We ran r2SCAN with spin-orbit coupling, by independent particles and with the shift to HSE06's gap, where absorption reaches 1 per μm on Ga5As5H5IBr4 [Cm] (gap: HSE06, wavelength: 589, thickness: 500) (remark: 0.35 eV above the gap) and found that its optical absorption edge (taken at α = 1 μm⁻¹, SOC included) is 1.83 eV.